Crystal & Symmetry & System & Method & Remark & Result \\
\hline
gaseous Mn(iPr-amd) & - & name: (N,N'-diisopropylacetamidinato)manganese & r2SCAN-D4//ωB97X-D3(BJ) & the quintet is spin-contaminated, so the true gap may differ much & electronic energy of the quintet relative to the septet 0.73 eV \\
rutile TiO2 & - & Na_i & HSE & a lower state may be missing; a further charge may be stable; this method missed its lab check & highest stable charge 1 e; lowest stable charge 0.00 e \\
Rh substituting for Al at the Σ3 (111)[1-10] symmetric tilt grain boundary in CsCl-type RhAl & - & one antisite atom per 0.61 nm² & GGA-PBEsol & not checked against measurements & segregation energy from a substitutional site in bulk RhAl (negative if bound) (most stable site) -0.40 eV \\
electron-attachment-induced C6H6 loss from gas-phase W(C6H6)(CO)2 giving W(CO)2⁻ & - & - & r2SCAN-D4//ωB97X-D3(BJ) & not checked against measurements & thermochemical threshold energy at 0 K 1.75 eV \\
TiN & Fm-3m, No. 225 & sheared along [1-10] on the (110) plane with hydrostatic pressure held at 4 GPa, remaining stresses relaxed, stress and strain referenced to the hydrostatically compressed crystal & GGA-PBEsol & not checked against measurements; in r2SCAN an instability sets in before the peak & ideal shear strength (first peak of the true stress) 34.9 GPa; engineering shear strain at the peak stress 21 % \\
polar orthorhombic (Pca21) ZrO2 with Al on 3.12% of the cation sites, Ga on 3.12% of the cation sites and compensating vacancies on 1.56% of the O sites & - & stress-free, one quasi-random Zr30AlGaO63 cell & DFT-LDA & not checked against measurements & Hill bulk modulus 206 GPa; Hill shear modulus 85 GPa \\
alpha-Al2O3 & R-3c & Ni on Al's site, in its lowest form at each charge & HSE & the supercell may bias an open shell's anisotropy; not checked against measurements & lowest principal value of the elastic dipole (positive if it expands the crystal) (charge -1, Fermi level at the valence band top) 1.9 eV; middle principal value of the elastic dipole (positive if it expands the crystal) (charge -1, Fermi level at the valence band top) 10.7 eV; highest principal value of the elastic dipole (positive if it expands the crystal) (charge -1, Fermi level at the valence band top) 10.7 eV \\
the gas-phase protolysis TiBr4 + HI → TiBr3I + HBr & - & - & transition-state theory with Eckart tunneling on CCSD(T)//ωB97X-D3(BJ) & the same calculation in ωB97M-V missed its lab check on rates; its basis overbinds saddles with such heavy atoms, so the barrier is probably too low & log10 of the rate constant in cm³ molecule⁻¹ s⁻¹ (100 °C, high-pressure limit) -21.6; log10 of the rate constant in cm³ molecule⁻¹ s⁻¹ (200 °C, high-pressure limit) -19.6; log10 of the rate constant in cm³ molecule⁻¹ s⁻¹ (300 °C, high-pressure limit) -18.2; log10 of the rate constant in cm³ molecule⁻¹ s⁻¹ (400 °C, high-pressure limit) -17.3 \\
amorphous In-Zn oxide (In:Zn = 5:1) & - & O atom (bonded to 3 In and 1 Zn; 2.85 Å from the defect) at an O vacancy holding one H (charge +1; as H on metal; the missing O was bonded to 3 In and 1 Zn; nearest metals In at 2.0 Å, Zn at 2.5 Å, In at 2.6 Å, In at 2.8 Å and In at 3.0 Å) & r²SCAN & not checked against measurements; a learned potential made the glass; without the cell's charged background, about 0.2 eV higher per unit of positive charge; with the core hole its sign may differ & initial-state O 1s binding-energy shift (relative to its element's mean in the defect-free film) 0.40 eV; initial-state O 1s binding-energy shift (relative to the same atom without the defect) 0.29 eV \\
c-BAs & - & Fe_B, 1E20 defects/cc, defect charge +1, free-carrier scattering off & PBEsol (partly with r2SCAN force constants) + T-matrix and Boltzmann transport & the same calculation in r2SCAN missed its lab check on dopants that give free carriers; from a small supercell, whose images affect the defect strongly & mean phonon-defect scattering rate (1.5 THz) 0.37 ns⁻¹; mean phonon-defect scattering rate (2 THz) 1.4 ns⁻¹; mean phonon-defect scattering rate (3 THz) 38 ns⁻¹; mean phonon-defect scattering rate (4 THz) 90 ns⁻¹; mean phonon-defect scattering rate (6 THz) 52 ns⁻¹; mean phonon-defect scattering rate (8 THz) 30 ns⁻¹ \\
interstitial C near the interface of SiO2 on 4H-SiC(1-100) & - & 5.7 Å into the amorphous SiO2 from interface 1, bonded to 1 O + 1 Si at charge +2, bonded to 1 O + 2 Si at charge -2 & HSE & one site in one model & net spin moment (charge state +1) 1 μB; length of the C atom's shortest bond, to O (charge state +1) 1.205 Å; intrinsic atomic orbital (IAO) charge of the C atom (charge state +1) 0.12 e; largest Hirshfeld spin of one atom, on C (charge state +1) 0.60 μB \\
polar dissociation of an isolated CH3CF3 molecule by electron impact to isomerized CF3CH2⁺ and H⁻ & - & parent molecule: 1,1,1-trifluoroethane & ωB97M-V//ωB97X-D3(BJ) & not checked against measurements & thermochemical threshold energy at 0 K 12.60 eV \\
third transition state in the aqueous cleavage of the Si-O bond of Si(OH)3-OGe(OH)3 (a cluster model of SiGe's oxide) by acid hydrolysis with H3O⁺ & - & 3 further explicit waters, etchant at 1 mol/L, associative path; at this point: Si-O breaks & ωB97M-V/SMD//B3LYP-D4 & - & Si-O Wiberg bond order (bond to the leaving group) 0.21; intrinsic atomic orbital charge on the central Si 1.92 e; intrinsic atomic orbital charge on the leaving O -0.81 e \\
breakdown of SiF2(CH3)2 already adsorbed on ruthenium (0001) into SiF2CH3* and CH3* & - & - & harmonic transition-state theory on optB88-vdW//rev-vdW-DF2 & the same calculation in rev-vdW-DF2 missed its lab check on barriers & log10 of the forward rate constant in s⁻¹ (200 °C) 1.1; log10 of the forward rate constant in s⁻¹ (300 °C) 2.8; log10 of the forward rate constant in s⁻¹ (400 °C) 3.9; log10 of the backward rate constant in s⁻¹ (300 °C, per site at unit coverages) -2.0; log10 of the reaction probability per collision from the gas (300 °C) -8.9 \\
the aqueous cleavage of the Si-O bond of SiF3-OAs(OH)2 (a cluster model of arsenic-doped oxide) by HF & - & 3 further explicit waters, etchant at 1 mol/L, associative path & ωB97M-V/C-PCM//B3LYP-D4 & this method missed its lab check; a structure keeps a stray imaginary mode & Gibbs energy of the fourth intermediate relative to the separated reactants (adduct, 25 °C) 24.7 kJ/mol \\
AlAs & - & H_As, uncharged, H shifted off its lattice site, akin to an interstitial next to a vacancy, 1E20 defects per cm³ & r2SCAN + T-matrix and Boltzmann transport & this method missed its lab check & lattice thermal conductivity at 300 K (free paths limited by boundaries to 20 nm) 6.18 W/(m K); lattice thermal conductivity at 300 K (free paths limited by boundaries to 100 nm) 11.2 W/(m K); lattice thermal conductivity at 300 K (free paths limited by boundaries to 1000 nm) 17.7 W/(m K) \\
the aqueous oxidation of the Si-H bond of SiH2(GeH3)-H (a cluster model of SiGe) by peracetic acid & - & 3 further explicit waters, etchant at 1 mol/L, multistep oxidation & ωB97M-V/C-PCM//B3LYP-D4 & this method missed its lab check; in ωB97M-V/SMD it lies below a neighboring minimum, so is no barrier from that side & Gibbs energy of the first transition state relative to the separated reactants (Si-O forms and 2 H transfers, 25 °C) 89.6 kJ/mol \\
gas-phase reaction HN(CH3)2 → CH3NCH2 + H2 & - & - & ωB97M-V//PBE0-D3(BJ) & not checked against measurements & reaction enthalpy at 298 K 102.9 kJ/mol \\
IrO2(110) at zero adsorbate coverage & - & etch step HCl(g) → Cl (on 1 Ir) + H (on 1 O) (HCl splitting its H-Cl bond, starting over Ir and O), surface area of 1.20 nm² per cell & RPBE//r2SCAN+rVV10 & not checked against measurements & reaction energy (from the separated reactants to the product) -2.05 eV \\
ZnTe & - & W_i, chemical potentials referenced to the elemental phases & HSE & a lower state may be missing; a hybrid suits this metal reservoir poorly; not checked against measurements & formation energy with Fermi level at valence band top (charge -2) 10.17 eV \\
4H-SiC & - & Zr_C, 4H phase, Zr displaced from the quasi-cubic C site on relaxation, +2 charge state, without phonon-electron scattering, isotropic average & r2SCAN + T-matrix and Boltzmann transport & this method missed its lab check on dopants that give free carriers; the defect's scattering is probably a little low; rough, as it's largely extrapolated to long waves & lattice thermal conductivity at 300 K (1e21 defects/cm³) 39.1 W/(m K) \\
the gas-phase ion-pair formation e⁻ + BH2(OMe) → BH2⁺ + OCH3⁻ + e⁻ & - & - & CCSD(T)//ωB97X-D3(BJ) & not checked against measurements & thermochemical threshold energy at 0 K 12.70 eV \\
bond scission of adsorbed HCOOH that gives HCOO* and H* on nickel (111) & - & - & optB88-vdW//rev-vdW-DF2 & the same calculation in rev-vdW-DF2 missed its lab check & activation barrier from the adsorbed reactant 0.38 eV; energy of the transition state relative to the gas-phase reactant -0.34 eV \\
amorphous Si3N4 with 4.3 NH2 and 4.3 NH per nm² & - & band of the antisymmetric N-H stretch of weakly hydrogen-bonded NH2 bonded to Si (mixed with the symmetric N-H stretch of hydrogen-bonded NH2 bonded to Si; one mode per cell), 1.2 nm² cell & rev-vdW-DF2 & such values missed their lab check in r2SCAN+rVV10; one small patch, and a learned potential made the glass & harmonic wavenumber 3405 cm-1 \\
clean InAs (110) & - & reaction Bi (adatom) + As (top layer) → Bi (top layer) + As (adatom) (an adatom's exchange into the top layer), A = 1.57 nm² per surface cell & transition-state theory on rev-vdW-DF2//r2SCAN+rVV10 & not checked against measurements; a lower path may exist & log10 of the rate constant of crossing the barrier in s⁻¹ (400 °C) 4.8; log10 of the rate constant of crossing the barrier in s⁻¹ (550 °C) 6.2; log10 of the rate constant of crossing the barrier in s⁻¹ (700 °C) 7.1 \\
pristine Cu(111) & - & reaction C3H7Cl2Si* + H2O → C3H8Cl2Si + OH* at a full inhibitor layer of trichloro(propyl)silane (bound by Si(nPr)Cl3 → SiC3H7Cl2* + Cl*; 2.0 per nm²), A = 1.48 nm² per cell & RPBE//r2SCAN+rVV10 & r2SCAN+rVV10 missed its lab check on layers' densities and losses; includes a rearrangement of the surface & activation barrier (from the adsorbed state) 1.39 eV \\
Al3Hf & I4/mmm, No. 139 & Al-Hf divacancy, D0_22 structure & RPBE + transition-state theory with r2SCAN vibrations & the same calculation in r2SCAN missed its lab check on diffusion in compounds; a lower path may exist & log10 of the defect's own diffusion coefficient in cm²/s at 300 °C (along c) -19.7 \\
α-cristobalite SiO2(101) with an Cl coverage of 4.9 nm⁻² & - & etch step (*O)3SiCl + H2O(g) → (*O)3Si(OH) + HCl(g) (H2O replacing Cl), surface area of 1.63 nm² per cell & rev-vdW-DF2//r2SCAN+rVV10 & r2SCAN+rVV10 missed its lab check on barriers; a higher saddle may lie on the way & activation barrier (from the adsorbed state) 0.80 eV; transition-state energy (relative to the separated reactants) 0.60 eV; reverse barrier (from the adsorbed products) 1.00 eV; overall barrier (largest rise from any state to a later one, desorption included) 0.80 eV \\
substrate-free ZrO2 film 6 cation layers thick, cut parallel to the (001) plane of the tetragonal P42/nmc crystal & - & indexed using lattice constants 3.6 × 3.6 × 5.2 Å, double-sided O adsorption as peroxo species, +1 O per face per lateral cell of 26 Å² & HSE06 on r2SCAN+rVV10 geometries & not checked against measurements; the k-mesh can miss a band edge & electron affinity (from the bulk band edge, mean of both faces) 3.24 eV \\
isolated slab of 6 cation layers cut parallel to the (-201) plane of β-Ga2O3 (space group C2/m) & - & indices based on a 12.2 × 3.0 × 5.8 Å unit cell, 2×1 supercell, coverage of 1 NH3 per 45 Å² on each side & one-shot HSE06 on r2SCAN+rVV10 orbitals and geometries & not checked against measurements; sensitive to the arrangement of H; the k-mesh can miss a band edge & ionisation energy (face with the higher vacuum level) 6.15 eV; ionisation energy (face with the lower vacuum level) 6.11 eV; electron affinity (face with the higher vacuum level) 1.97 eV; electron affinity (face with the lower vacuum level) 1.92 eV; computed band gap (counting any surface states) 4.19 eV \\
GaN & - & V_Ga, total magnetization (μB): 2 for q = -1, 1 for q = -2 & DD-r2SCAN & such barriers missed their lab check, and real ones can be far lower & Marcus capture barrier (electron capture at charge -1) 0.38 eV; Marcus capture barrier (hole capture at charge -2) 0.94 eV \\
amorphous In-Zn mixed oxide with a molar In-to-Zn ratio of 1:2 & - & In atom (bonded to 6 O; 3.63 Å from the defect) at interstitial H (charge -1; as H on metal; nearest metals Zn at 1.7 Å, Zn at 1.7 Å, Zn at 1.8 Å, Zn at 2.8 Å and In at 3.2 Å) & r²SCAN & not checked against measurements; a learned potential made the glass; it may ionize in a larger cell; usually not the lowest form at this charge; without the cell's charged background, about 0.2 eV higher per unit of positive charge; with the core hole its sign may differ & initial-state In 1s binding-energy shift (relative to its element's mean in the defect-free film) -0.25 eV; initial-state In 1s binding-energy shift (relative to the same atom without the defect) -0.20 eV \\